According to LDA, Cu3 Mn2 [C2/m] (+3% biaxial strain in the (001) plane) has a magnetic moment of 1.27 μB per atom.
At the PET-MAD-S 1.6 (machine-learned potential) level, C4 Pd1 Pt1 Rb4 [P-3m1] (+3% biaxial strain in the (0001) plane) shows a volume of 27.5 Å³ per atom.
According to PBE+D3(BJ), ordered W<sub>0.5</sub>Mo<sub>0.5</sub>S<sub>2</sub> [Pm] (+0.5% biaxial strain in the (001) plane) has a longest distance from S to its first shell of neighbours of 2.411 Å and a strain normal to the (001) plane of -0.254 %.
At the PBE+SOC level, tungsten digermanide (WGe<sub>2</sub>) [I4/mmm] (-1.5% uniaxial strain along [001]) shows a density of states within about 0.2 eV of the Fermi level of 0.241 states/eV per atom and a mean Fermi velocity of 4.350 10⁵ m/s.
At the PBEsol level, NiAs-type chromium antimonide [P6<sub>3</sub>/mmc] shows a lattice constant a of 3.949 Å, a lattice constant c of 5.754 Å, a density of 7.428 g/cm³ and a mean distance to the nearest neighbour of 2.696 Å. Experimentally, it has a = 4.12, c = 5.48 Å (NiAs type (B8)) and a density of 7.11 g/cm³.
According to PBEsol, Ba3 Ge1 Te4 [Pm-3m] has a hole mass (harmonic mean over directions) of 0.362 m_e, a shear modulus (Hill average) of 17.22 GPa, a Young's modulus (Hill average) of 44.19 GPa, an elastic constant C11 of 84.95 GPa and an elastic constant C12 of 8.34 GPa.
At the rev-vdW-DF2 level, C1 Hf1 N1 Nb1 [P4/mmm] (remark: doubtful: it includes the strain energy of another functional's geometry) shows a formation energy of -1.31 eV per atom.
According to MACE-MPA-0 (machine-learned potential), As1 Pd1 Re1 [P-62m] (remark: doubtful: it relaxed to a cell whose proportions differ from the given one's by over 8%) has a volume of 15.0 Å³ per atom.